r2SCAN run on ScHfN2 in P4/mmm, (110) surface, 4.5 Å film finished: work function = 2.27 eV
PBEsol run on Rb2CuCl2Br2 in P21/c, Ag_Cu center, 1 in 4 (remark: doubtful: the run may have ended in a false, metastable or unconverged electronic or spin state) finished: lattice constant a = 8.926 Å, lattice constant b = 7.033 Å, lattice constant c = 7.032 Å, mean distance from the doped site to its 6 nearest neighbours = 2.609 Å, change in volume per atom = 2.310 %
BEEF-vdW run on TiMoC in I41md finished: density of states within about 0.2 eV of the Fermi level = 0.719 states/eV per atom
PBEsol run on Y2Cu2Ga in C2/c finished: bulk modulus = 86 GPa
MACE-MPA-0 (machine-learned potential) run on HfZrAg in P4/mmm finished: formation energy = -0.11 eV per atom
PBEsol run on FeCuO in P4/nmm, (100) surface, 11.3 Å film (remark: not the ground state) finished: magnetic moment = 1.07 μB per atom
mBEEF run on Ba2SrSeO6 in Fm-3m, (110) surface, 11.8 Å film finished: ionization energy = 4.91 eV
HSE12s run on BaPtBiO6 in P312, S_O center, 1 in 18 (remark: doubtful: the cells may differ in a second way, such as a distortion that only some of them made, so their differences needn't come from the stated change) finished: density of states within about 0.4 eV of the Fermi level = 0.192 states/eV per atom
PBEsol run on CsCl-type RhAl, Bi substituting for Al, 1 in 16 finished: density of states within about 0.4 eV of the Fermi level = 0.494 states/eV per atom
PET-OMAD-S (machine-learned potential) run on Mg2Al3GaGe2N8 in Cm finished: transverse speed of sound in a polycrystal = 4.647 km/s, elastic Debye temperature = 685.3 K
PBEsol run on Sr4Zn3Ga in Pmm2 finished: density of states within about 0.4 eV of the Fermi level = 0.835 states/eV per atom
r2SCAN run on Sr2Au4AgGa3 in C222, Sn_Ga center (4-fold site), 1 in 9 finished: lattice constant a = 6.433 Å, lattice constant b = 6.418 Å, lattice constant c = 10.71 Å, mean distance from the doped site to its 4 nearest neighbours = 2.882 Å, change in volume per atom = 0.982 %
r2SCAN run on Ga6PAs2Sb3 in P3m1, Sb_As[0] center (site 1 of 2), 36-atom cell, from the pure elements finished: formation energy = 0.38 eV
r2SCAN run on LaNiAl4Ge2 in R-3m finished: volume = 19.5 Å³ per atom
r²SCAN+SOC run on 4H-metallic silver in P63/mmc finished: density of states within about 0.4 eV of the Fermi level = 0.265 states/eV per atom
HLE17 run on YAsS4 in P-1, sheet, 2 layers finished: electron affinity = 6.22 eV
r2SCAN run on Ba3CrN3 in P63/m, (0001) surface, 5.4 Å film finished: surface energy = 0.54 J/m²
HSE06 run on Ba4CaF10 (100) surface in I4/m, 9.5 Å film finished: surface energy = 0.88 J/m²
r2SCAN run on Hf4Mn2FeCo5 in C2/m finished: density of states within about 0.4 eV of the Fermi level = 0.681 states/eV per atom, spin polarisation near the Fermi level = -27.60 %, largest spin moment on one atom = 2.900 μB
PBEsol run on ZrNi2Si2 in I4/mmm, Li substituting for Ni, 1 in 10 finished: substitution energy = 0.97 eV
PBEsol run on LaBiO3 in Pnma finished: lowest optical phonon at the zone centre (negative if imaginary) = 33.22 cm⁻¹
PBEsol run on AuAg5Zn6 in Cmmm finished: bulk modulus = 120 GPa
SG4 run on Ti3Ga in Pm-3m, (111) surface, 13.7 Å film finished: surface energy = 2.15 J/m²
TASK run on MgNbRuAl in F-43m, (110) surface, 13.3 Å film finished: work function = 3.86 eV
r²SCAN+SOC run on PtCu3Zn4 in Pmma, C_i[0] center, 32-atom cell finished: density of states within about 0.4 eV of the Fermi level = 0.269 states/eV per atom
HSE06 run on RuRh3, (100)-oriented film, about 8 Å thick, with Os for the outermost Ru finished: work function = 5.34 eV
AM05 run on Zn2PBr in I-42d finished: electron effective mass = 0.16 electron masses
WC run on In3Ga2AlN3As3 in Cm (remark: doubtful: it includes the strain energy of another functional's geometry) finished: formation energy = -0.11 eV per atom
HSE06 run on RuCoAl2 in Pmm2, Va_Ru[0] center (next to 8 Al), 24-atom cell, from the pure elements (remark: doubtful: it includes the strain energy of another functional's geometry) finished: formation energy = 1.84 eV
HSE06 run on ScNaNbVO7 in P1 finished: formation energy = -2.86 eV per atom
PET-OMat-S (machine-learned potential) run on Fe4PtPd3 in Cmmm, Va_Pd[0] center (site 1 of 3), 32-atom cell, from the pure elements finished: formation energy = 2.04 eV
LDA run on Rb2PoCl6 (101) surface in I4/m, 6.0 Å film finished: ionization energy = 7.04 eV